Calculated properties

r2SCAN+rVV10 predicts that a surface Al atom (bonded to 7 Al, and to F of the adsorbate; 0.3 Å above the adsorbate-free surface's top heavy atom) beside reacted SF6 (split into F3S (with no bond to the surface) and 3 × F (on Al)) on uncovered (111) face of aluminum (surface coverage 0.91 nm⁻²) (remark: other products may be lower) has a minimum Al–Al bond length of 2.80 Å, a maximum bond distance r_max(Al–Al) of 2.97 Å and an Al–F bond length to the adsorbate of 1.70 Å.